Calculated properties

compound & symmetry & case & measured & theory & remark & result \\
\hline
Ga2NAs & P-4m2, No. 115 & neutral N vacancy defect (Vac_N), 32-site supercell, all Δμ = 0 relative to the elemental phases & - & GGA-PBEsol & - & defect formation enthalpy ΔH_f 1.18 eV \\
NbWMoSi6 & Fmm2, No. 42 & neutral Si vacancy defect (Vac_Si) (next to 1 Mo, 3 Nb, 5 Si and 1 W), 27-site supercell, all Δμ = 0 relative to the elemental phases & - & PET-OMat-S (machine-learned potential) & - & defect formation enthalpy ΔH_f 2.54 eV \\
Na3PS4 & - & (001) film, about 14 Å thick (on the ordered crystal's own axes), with Se for the outermost S & - & HSE06@PBE & - & computed E_gap 3.23 eV \\
rock-salt ZrN & Fm-3m & (001) surface, 9.1 Å film & ZrN (Fm-3m): work function 3.9 eV & GGA-PBEsol & - & work function Φ 2.18 eV \\
IrNiGeSi & Pmn21 & - & - & GGA-PBE & - & density of states within about 0.2 eV of the Fermi energy 0.191 states/eV per atom \\
BaSrOI2 & Ima2, No. 46 & - & - & MACE-MPA-0 (machine-learned potential) & - & transverse wave speed c_T in a polycrystalline solid 1.396 km s⁻¹; Debye temperature (elastic) 142.5 K \\
TiSnSe4 & P3m1, No. 156 & neutral Ti self-interstitial (Ti_i), cell size N_atoms = 24 & - & r²SCAN & doubtful: the moment doesn't fit the electron count, so bands are partly filled on this k-mesh & total spin moment m_s of the cell 3.265 Bohr magnetons; max. atomic spin moment m_s 0.798 Bohr magnetons \\
ε-iron monosilicide (001) surface & - & slab thickness = 4.4 Å & - & SevenNet-0 (machine-learned potential) & - & surface energy γ 1.92 J m-2 \\